First-principles data

HSE06-D3(BJ)//r2SCAN+rVV10 gives the reaction O-H* + Ru(EtCp)(NC4H4) → O-Ru(EtCp)* + pyrrole (Ru(EtCp)(NC4H4) = (ethylcyclopentadienyl)(pyrrolyl)ruthenium) on amorphous HfO₂ surface with an OH density of 6.7 nm⁻² (1.19 nm² supercell) (remark: not checked against measurements; one patch of a glass that a learned potential made) a reaction energy (from the separated reactants to the adsorbed products) of -0.23 eV, a reaction energy (from the separated reactants to the separated products) of 0.35 eV, a reaction energy (from the separated reactants to the separated products, with the surface annealed) of 0.20 eV and a desorption energy of the gaseous product of 0.58 eV.
ωB97M-V/SMD//B3LYP-D4 with no outer waters predicts that aqueous-phase [Ni(C₅HF₆O₂)(H₂O)₄]+ (octahedral, triplet, ligand bound by 2 carbonyl O; ligand, in any protonation state: hexafluoroacetylacetonate) has an intrinsic atomic orbital charge on Ni of 1.40 e, an intrinsic atomic orbital charge on the hexafluoroacetylacetonate ligand of -0.77 e, a mean intrinsic atomic orbital charge per water ligand of 0.09 e, an intrinsic atomic orbital charge on the most positive H of 0.436 e and a spin population on Ni of 1.77.
HSE06 ΔSCF on r2SCAN geometries gives the H–vacancy complex (Hᵢ–V(C)) in 4H-SiC (4H polytype, charge -1, on the C site with 4 Si at 1.89 Å, atom: Si with 1 H at 1.64 Å and 3 C at 1.90 to 1.92 Å, 1.6 Å from the defect) (remark: such values missed their lab check; the frozen core may make Si's shifts 10 to 20% too large) a core-level Si 2p binding-energy shift (relative to the same site in the perfect crystal) of -1.49 eV and a core-level Si 2p binding-energy shift (relative to the mean over Si's sites in the perfect crystal) of -1.47 eV.
r2SCAN ΔSCF on r2SCAN+rVV10 geometries gives an O atom (in CH2O2; bonded to C, and to Si of the surface) of reacted HCOOH (turned into C2H5O2 (with CH3 from the slab, on Si)) on CH₃-terminated amorphous SiO₂ (4.1 Si-CH₃ nm⁻²) (at a coverage of 0.69/nm²) (remark: its lab check passed, but had no case like this; one small patch, and a learned potential made the glass; other products may be lower) a core-level O 1s binding energy (from the vacuum level of the adsorbate-free surface, calibrated to one measured line) of 537.40 eV, a core-level O 1s binding-energy shift (relative to the substrate's own line) of 0.07 eV, an initial-state part of the O 1s shift (relative to the substrate's own line) of -0.04 eV and a final-state (screening) part of the O 1s shift (relative to the substrate's own line) of 0.11 eV.
r2SCAN meta-GGA predicts that the O atom (of those within 4 Å) whose 1s level changes most at an O vacancy (charge +2) in am-InGaZnO₄ (remark: such values missed their lab check; a learned potential made the glass; some sites include a lasting rearrangement of the glass) has a size of the quadrupole coupling C_Q of ¹⁷O (mean over 64 sites) of 3.69 MHz, a size of the quadrupole coupling C_Q of ¹⁷O (lowest of 64 sites) of 0.98 MHz, a size of the quadrupole coupling C_Q of ¹⁷O (highest of 64 sites) of 6.93 MHz, a scatter (1σ) of the size of the quadrupole coupling C_Q of ¹⁷O (over 64 sites) of 1.41 MHz, a size of the quadrupole coupling C_Q of ¹⁷O (mean over the 3 sites where it's bonded to 2 Ga and 2 Zn) of 3.21 MHz and a size of the quadrupole coupling C_Q of ¹⁷O (mean over the 4 sites where it's bonded to 2 In and 1 Ga) of 4.68 MHz.
DD-r2SCAN gives substitutional Zn (Zn(Si)) in Si (energetically preferred configuration in each charge state) (remark: the spin is unsure) a lowest principal value of the elastic dipole (positive if it expands the crystal) (charge 0) of -1.1 eV, a middle principal value of the elastic dipole (positive if it expands the crystal) (charge 0) of -1.1 eV and a highest principal value of the elastic dipole (positive if it expands the crystal) (charge 0) of 7.0 eV.
HSE06 hybrid DFT gives the vacancy–F complex (V(O)–F(O)) in α-Al₂O₃ (space group R3̄c, rhombohedral) (minimum-energy geometry along the jump path) (remark: the pair may not be bound; a rival form or path lies close; not checked against measurements) a relaxation volume (charge +3, Fermi level at the valence band top) of 6.7 Å³ and a relaxation volume (charge +3, Fermi level at the conduction band bottom) of 31.4 Å³.
r2SCAN+rVV10//rev-vdW-DF2 gives C₂H₂(ads) → 2 CH(ads) on Ru(0001) with 3.9 preadsorbed O atoms per nm² (surface cell area 1.02 nm²) (remark: not checked against measurements) a reaction energy (each species adsorbed separately) of 0.04 eV.
r2SCAN + Boltzmann transport with a constant mean free path predicts that beta-MoB (space group Cmcm, orthorhombic) (geometry optimized at the r²SCAN level, axis convention c < a < b) (remark: this method missed its lab check) has an ordinary weak-field Hall coefficient at 295 K (negative if electron-like) (field along a) of -0.662 ×10⁻¹⁰ m³/C, an ordinary weak-field Hall coefficient at 295 K (negative if electron-like) (field along b) of -0.669 ×10⁻¹⁰ m³/C, an ordinary weak-field Hall coefficient at 295 K (negative if electron-like) (field along c) of -1.26 ×10⁻¹⁰ m³/C and an ordinary weak-field Hall coefficient at 295 K (negative if electron-like) (averaged over directions) of -0.865 ×10⁻¹⁰ m³/C.
HSE06 (partly with r2SCAN force constants) + T-matrix and Boltzmann transport predicts that interstitial As (Asᵢ) in MgO ([defect] = 1×10²⁰ cm⁻³, q = +3, ignoring scattering from mobile carriers) (remark: the same calculation in r2SCAN missed its lab check on dopants that give free carriers; the defect's scattering is probably a little low) has a lattice thermal conductivity at 300 K (free paths limited by boundaries to 20 nm) of 12.6 W/(m K), a lattice thermal conductivity at 300 K (free paths limited by boundaries to 100 nm) of 17.3 W/(m K) and a lattice thermal conductivity at 300 K (free paths limited by boundaries to 1000 nm) of 22.3 W/(m K).
harmonic transition-state theory on optB88-vdW//rev-vdW-DF2 predicts that the MoCl₂* + H* → MoCl* + HCl* step on the (111) surface of Mo (remark: the same calculation in rev-vdW-DF2 missed its lab check on barriers; only an estimate, as no saddle converged; a reactant or product has no intact minimum) has a log10 of the forward rate constant in s⁻¹ (200 °C, per site at unit coverages) of -19.4, a log10 of the forward rate constant in s⁻¹ (300 °C, per site at unit coverages) of -13.6 and a log10 of the forward rate constant in s⁻¹ (400 °C, per site at unit coverages) of -9.5.
PBE0-D3(BJ)//ωB97X-D3(BJ) gives dissociative electron capture by As(OH)₃ in the gas phase giving As(OH)₂ + OH⁻ (remark: not checked against measurements) a thermochemical threshold energy at 0 K of 2.20 eV.